First-principles data

* hydrogen-passivated Si(100)-2×1 surface with one hydrogen atom on each dimer atom, etch step (*O)(*Si)(*SiH)SiF + HF(g) + H2O(g) → (*O)(*SiH)SiF2 + *SiH + H2O(g) (HF breaking the Si-Si back bond, with H2O as the proton's relay; O inserted in one of its back bonds), 1.18 nm² slab model: r2SCAN+rVV10 change in supercell dipole along the outward surface normal, from the pre-reaction surface to the post-reaction surface free of gaseous products -0.06 e Å